Computed values

Compound & Functional & Hirshfeld charge on W in the product [e] & Hirshfeld charge on Si in the product [e] \\
\hline
the gas-phase addition WOF4 + SiH3N(CH3)2 → W(N(CH3)2)(SiH3O)F4 & ωB97X-V & 0.88 & 0.42 \\